SCAN gives NbP (P-6m2) a formation enthalpy of -1.1 eV per atom. SCAN gives CuAu-ordered GaAlN2 (P-4m2) (remark: doubtful: it includes the strain energy of another functional's geometry) a formation enthalpy of -1.2 eV per atom. GGA-PBE gives Al3In2N5 (R-3m) (remark: doubtful: it includes the strain energy of another functional's geometry) a formation enthalpy of -0.4 eV per atom. GGA-PBEsol gives CuCdO₂ (#115) a formation enthalpy of -0.8 eV per atom.